1. Cd3SeTe2 [#5], +3% (001) biaxial strain, out-of-plane dimension fixed: r2SCAN+D4 calculated band gap 0.32 eV
2. Ge2Y2Te5 [#164]: PBE0@PBE calculated band gap 1.90 eV